Simulation summary

Formula & Symmetry & Case & Functional & Result \\
\hline
LaYAl2O6 & R32 & -1.2% uniaxial strain along [0001] & MACE-MPA-0 (machine-learned potential) & energy difference ΔE with respect to the unstrained lattice 1.656 meV per atom; uniaxial tensile stress (negative in compression) -4.127 GPa \\
WMoO6 & Amm2, orthorhombic & +3% [010] uniaxial strain, lateral dimensions fixed & PET-OMat-S (machine-learned potential) & energy difference ΔE with respect to the unstrained lattice 7.402 meV per atom; uniaxial tensile stress (negative in compression) 5.115 GPa \\
Al2GaBAs4 & P-42m, tetragonal & +2.4% biaxial strain parallel to (001) & DFT-PBEsol & energy difference ΔE with respect to the unstrained lattice 9.295 meV per atom; mean in-plane stress (negative in compression) 2.962 GPa \\
In5P3As2 & Cm, monoclinic & under uniaxial strain of -1% in the [001] direction & DFT-r2SCAN & energy difference ΔE with respect to the unstrained lattice 0.882 meV per atom; uniaxial tensile stress (negative in compression) -1.050 GPa \\
HfTaSi4 & F222, orthorhombic & shear strain of +1.2% between the [100] and [010] directions & PET-OMat-S (machine-learned potential) & energy difference ΔE with respect to the unstrained lattice 0.714 meV per atom; shear stress component 1.230 GPa \\
SnSi3O8 & Immm, orthorhombic & ε_biax = +3% in the (010) plane, all other strains zero & r²SCAN+D3(BJ)-ATM & energy difference ΔE with respect to the unstrained lattice 34.08 meV per atom; mean in-plane stress (negative in compression) 19.20 GPa \\
24R-carborundum & - & +3% biaxial strain parallel to (0001) & PET-OMAD-S (machine-learned potential) & energy difference ΔE with respect to the unstrained lattice 30.91 meV per atom; mean in-plane stress (negative in compression) 15.08 GPa \\
In2TeSe & Cm, monoclinic & shear strain of +2.25% between the [001] and [010] directions & rev-vdW-DF2 & energy difference ΔE with respect to the unstrained lattice 0.977 meV per atom; shear stress component 0.420 GPa \\